First-principles data

Task: estimate the RPBE + defect scattering theory result for the O<sub>i</sub>–V<sub>La</sub> pair in tetragonal LaSi<sub>2</sub> in I4<sub>1</sub>/amd, No. 141 (remark: not checked against measurements; probably only metastable against splitting into two defects).
Answer: residual resistivity in the dilute limit (averaged over directions) 24.6 μΩ cm per at.%